Computed values

crystal  symmetry  case  functional  remark  net magnetization [μB per atom]  observed
Ni2H  P-3m1  (10-11) surface plane, 9.6 Å thick film  r2SCAN+rVV10  -  0.3  -
Mg2VI6  C2/m  sheet, 1 layer  rVV10  -  0.3  -
Ni2CaF6  C2/m  -  BLYP  -  0.4  -
Ni2MnSc3  P4/mmm  (110) surface plane, 4.4 Å thick film  DFT (r2SCAN)  -  0.5  -
Ni3V  -  (10-10) thin film, ~8 Å thick, outermost Ni replaced by Co  DFT (r2SCAN)  doubtful  0.1  -
TiNaCs2Br6  Fm-3m  (110) surface plane, 15.4 Å thick film  DFT-PBEsol  -  0.1  -
Pt3Mn  P6_3/mmc  -  HSEsol  -  1.4  Pt3Mn (Cu3Au type, Pm-3m): saturation moment per atom = 1.01 μB (0 K, ordered state)
Mo2C  -  (11-20) thin film, ~10 Å thick, outermost Mo replaced by Cr  DFT-PBEsol  -  0.3  -
NiPd5  R32  (10-10) surface plane, 4.0 Å thick film  hybrid DFT (HSE06)  -  0.6  -
Fe4Mn  R-3m  (0001) surface plane, 4.0 Å thick film  DFT-PBEsol  -  2.2  -
scheelite-type UGeO4  -  (001) surface plane, 11.0 Å thick film  DFT-PBEsol  -  0.3  -
MnNaRb2O4  P2_1/m  (010) surface plane, 5.9 Å thick film  DFT (r2SCAN)  -  0.2  -
Fe2La3B2N3  I4/mmm  (100) surface plane, 7.3 Å thick film  DFT (r2SCAN)  -  0.4  -
monoclinic VTe2  C2/m  ultrathin sheet, layer count 2  HSE06+D3(BJ)  -  0.5  -
RuInI6  C2  -  PBEsol+SOC  -  0.1  -
BiFeBa2O6  Fm-3m  (110) surface plane, 5.8 Å thick film  r2SCAN+rVV10  not the ground state  0.3  -
KRhF6  R-3m  -  BLYP  -  0.2  -
VMgO3  Cmcm  (010) surface plane, 10.1 Å thick film  DFT (r2SCAN)  -  0.2  -
AlPt2Mn  P4/mmm  (110) surface plane, 16.1 Å thick film  DFT-PBEsol  not the ground state  1.0  -
Cu3Au-type Ni3Pt  -  -  WC  -  0.6  saturation moment per atom = 0.415 μB (Cu3Au type, 0 K, ordered state)
Pd4Mn  I4/m  -  N12  not the ground state  1.0  -
Ni2PtRh  I-4m2  -  PBEsol+SOC  -  0.4  -
Ti5Ru6As  -  (001) film, about 13 Å thick (on the ordered crystal's own axes), with Mn for the outermost Ti  HSE12s  -  0.8  -
quaternary Heusler SnCoFeTi  -  (110) surface plane, 4.2 Å thick film  PBEsol+SOC  doubtful  0.3  -